Computed values

r2SCAN+rVV10 predicts that Ba$_5$P$_4$ in Pnma has a static permittivity of 21.9. r2SCAN predicts that alpha-V$_2$Zn$_3$O$_8$ has a static permittivity of 13.1.